Simulation summary

| formula | case | method | remark | effective correlation energy U (charge +1) [eV] | effective correlation energy U (charge 0) [eV] | effective correlation energy U (charge -1) [eV] |
|---|---|---|---|---|---|---|
| InGaZnO₄ glass | C_O center, average over sites | hybrid DFT (HSE06) | this method failed its lab check; a learned potential made the glass | -0.05 | 0.38 | -0.29 |